Computed values

r2SCAN meta-GGA gives CaPdAuGa$_{2}$ (I$\bar{4}$m2, #119) (external pressure of 2.5 GPa) (remark: doubtful) a unit cell dimension a of 4.343 Å and a lattice constant c of 10.12 Å.
PET-OMat-S (machine-learned potential) gives Cr2Hf2C3 (R3m) (+1% biaxial strain in the (10-10) plane) an E(ε) − E(0) of 2.744 meV/atom and a mean biaxial stress (tension positive) of 3.473 GPa.
TM predicts that Fe$_{2}$PdMn$_{6}$ (C2/m, #12) (ε$_{biax}$ = +1.6% in the (001) plane) (remark: not the ground state; doubtful) has a N(E) within ~0.2 eV of E$_{F}$ of 1.075 states/eV per atom, a near-E$_{F}$ spin polarization of 7.85 % and a largest local spin magnetic moment μ$_{spin}$ of 2.330 μ_B.
GW (G0W0@PBE) predicts that AlBN2 (P3m1) (+1.5% biaxial strain in the (0001) plane, other dimensions held) has a computed band gap of 5.70 eV.